ZnSiO3 [No. 155], +2.4% uniaxial strain parallel to [0001] by HSE06@PBE => calculated E_g^dir 5.152 eV
MnCoPd3Pt3 [No. 25] by SevenNet-l3i5 (machine-learned potential) => volume per atom 15 Å3/atom
HfW2S3Se3, atomically thin sheet, in-plane strain: +0.5%, biaxial by SevenNet-0 (machine-learned potential) => strain energy 0.615 meV per atom, average in-plane stress (tensile positive) 0.597 N/m
BaSrTi2O6 [No. 44] by PBEsol => volume per atom 12 Å3/atom
MoAsBr [No. 187] by rev-vdW-DF2 => formation energy per atom -0.1 eV per atom
Sb2S3, atomically thin sheet by HSEsol => EA 4.1 eV
Cu2O [No. 224] by CHGNet 0.3.0 (machine-learned potential) => K_0 141 GPa; vs experimental value: bulk modulus = 110 GPa (cuprite, low-temperature limit)
PbSrSn2O6 [No. 121] by PBE => CBM effective mass 0.43 m0
Cu2ZnZrS4 [No. 121] by PBEsol => mass per unit volume 4.406 g cm⁻³, avg. NN distance r_NN 2.308 Å, a-axis lattice constant 5.438 Å, cell length c 10.50 Å, Zr-site bond length averaged over the 4 nearest neighbours 2.423 Å
alpha-MnTe [P63/mmc], -0.5% uniaxial strain along [1-100] by PBE => a-axis lattice constant 4.073 Å, cell length c 6.415 Å, mass per unit volume 6.557 g cm⁻³, avg. NN distance r_NN 2.845 Å, shortest Te–neighbor distance in the first coordination shell 2.845 Å, longest Te–neighbour distance in the first coordination sphere 2.852 Å; vs experimental value: unstrained MnTe (NiAs type, P63/mmc): a = 4.12, c = 6.7 Å (composition may deviate from nominal); unstrained MnTe (α, NiAs type, P63/mmc): density = 6.062 g/cm³ (298 K, X-ray unit cell volume)
MnO [No. 166], +1% uniaxial strain parallel to [11-20] by PBEsol => CBM effective mass 0.32 m0
K2TaNbO6 [No. 6] by PBE (remark: doubtful: it includes the strain energy of another functional's geometry) => formation energy per atom -2.6 eV per atom
BiVS4 [P2/m] by PBE+D3(BJ) => volume per atom 20 Å3/atom
MoS2, atomically thin sheet by PBE => a-axis lattice constant 3.183 Å, avg. NN distance r_NN 2.412 Å, thickness t measured between outermost atomic centres 3.126 Å
Ga3AlO6 [No. 8], (100) in-plane biaxial strain of -0.8% by MACE-MPA-0 (machine-learned potential) => strain energy 1.038 meV per atom, half-trace of the in-plane stress tensor (compression negative) -1.952 GPa
TaWMoAs3 [Amm2] by r2SCAN => volume per atom 17 Å3/atom
Au2PdIn [No. 123], ε_biax = -3% in the (001) plane, all other strains zero by PBEsol (remark: without LO-TO splitting) => highest optical phonon frequency at Γ 190 cm-1
NiO [No. 166], (0001) in-plane biaxial strain of +3% by AM05 => maximum local spin moment 1.274 Bohr magnetons; vs experimental value: unstrained NiO (rhombohedral, R-3m): ordered moment = 2 μB (for Ni, neutron diffraction)
Fe2Co3Ni3 [Pmc21], +3.6% shear strain between [001] and [010] by PBEsol => avg. NN distance r_NN 2.439 Å, shortest Co–neighbor distance in the first coordination shell 2.423 Å, longest Co–neighbour distance in the first coordination sphere 2.501 Å
In2AlAs2Sb [No. 44], (010) in-plane biaxial strain of +2.4% by PBEsol => strain energy 10.05 meV per atom, half-trace of the in-plane stress tensor (compression negative) 2.413 GPa
Zn3S2Se [No. 156], ε_biax = +2.4% in the (11-20) plane, all other strains zero by PBE (remark: without LO-TO splitting) => highest optical phonon frequency at Γ 296 cm-1
L10 MnGa [P4/mmm], at 9 GPa by r2SCAN (remark: without LO-TO splitting) => highest optical phonon frequency at Γ 291 cm-1
PbGe2C [No. 156], 2 GPa by r²SCAN+rVV10 => a-axis lattice constant 3.204 Å, cell length c 8.427 Å, mass per unit volume 8.079 g cm⁻³, avg. NN distance r_NN 2.215 Å, shortest Pb–neighbor distance in the first coordination shell 2.439 Å, longest Pb–neighbour distance in the first coordination sphere 2.439 Å
W4SeTe7 [P3m1] by rev-vdW-DF2 => calculated bandgap energy 0.6 eV